Simulation summary

compound & space group & system & method & remark & result \\
\hline
HfGeSi2O8 & Cmm2 & (100) surface, 9.2 Å film & r²SCAN & - & γ$_{surf}$ 1.20 J/m² \\
hexagonal PtNbGe(11-20) & P-6m2 & 10.8 Å slab & MS-PBEl & doubtful: it includes the strain energy of another functional's geometry & γ$_{surf}$ 1.69 J/m² \\
CsLiCl2 & P4/nmm & (001) surface, 9.4 Å film & HISS & doubtful: it includes the strain energy of another functional's geometry & γ$_{surf}$ 0.08 J/m² \\
Rh3NiAl6 & P3m1 & (11-20) surface, 4.1 Å film & HSE & - & WF 4.57 eV \\
TiSn2Pt2Se10 & P3m1 & Sb substituting for Pt (site 1 of 2), 1 in 6 & HSE & - & theoretical energy gap between occupied and unoccupied states 0.000 eV \\
CrCu7 & Fm-3m & - & PBEsol+DMFT & - & maximum long-time d-shell magnetic moment in the paramagnetic phase 4.067 μ_B; maximum short-time (τ = 0) d-shell moment 4.186 μ_B \\
rhombohedral ZnSiO$_3$ & R3m & substitutional Ga on the Zn site, 1/7 substitution & DSH & doubtful: a hybrid seldom loses a moment, so this one has probably kept a false state from its start & theoretical width of the largest electronic gap close to E$_F$ 3.014 eV; theoretical energy gap between occupied and unoccupied states 0.000 eV; net spin magnetisation per cell 0.000 μ_B; max. atomic spin moment m$_s$ 0.000 μ_B \\
wurtzite-derived Mg2SbN3 & Cmc21 & (100) surface, 15.4 Å film & HSE12 & doubtful: it includes the strain energy of another functional's geometry & γ$_{surf}$ 1.36 J/m² \\
Y3Cu7Zn2 & C2/m & Zr substituting for Y (16-fold site), 1 in 9 & r²SCAN & - & density of states within about 0.4 eV of the Fermi energy 0.560 states/eV per atom \\
trigonal Al$_4$In$_2$N$_3$P$_3$ & P3m1 & substitutional Fe on the Al site (site 4 of 4), 1/12 substitution & mBEEF & doubtful: it includes the strain energy of another functional's geometry & substitution energy E$_{sub}$ 2.00 eV \\
orthorhombic NiCoSi & Pnma & - & r²SCAN & - & density of states within about 0.4 eV of the Fermi energy 0.766 states/eV per atom; modulus of rigidity (Hill average) 95.11 GPa; Young's modulus (Voigt–Reuss–Hill average) 251.5 GPa; polycrystalline Poisson's ratio ν (Hill average) 0.322; polycrystalline P-wave velocity 6.858 km/s; v$_t$ (polycrystal) 3.513 km/s \\
Ruddlesden-Popper Sr3Fe2O6 & I4/mmm & (101) surface, 3.7 Å film & GGA-PBEsol & not the ground state & net magnetization 0.91 Bohr magnetons per atom \\
orthorhombic Sn$_4$Sb$_2$TeSe & Fmm2 & neutral Te-on-Sn antisite defect (next to 2 Sb, 2 Se and 2 Te), 32-atom supercell, referenced to the pure elements & GGA-PBEsol & - & E$_f$ 0.41 eV \\
trigonal VPbAsO$_6$ & P312 & - & GGA-PBEsol & without LO-TO splitting & maximum zone-center phonon frequency (no LO-TO splitting) 703 cm^-1 \\
rhombohedral BiInRb$_2$Cl$_6$ & R3 & - & r²SCAN & - & volume 35.1 Å³/atom \\
orthorhombic Cd$_3$PbSe$_2$Te$_2$(010) & Amm2 & 5.0 Å slab & r²SCAN & - & electron affinity 4.19 eV \\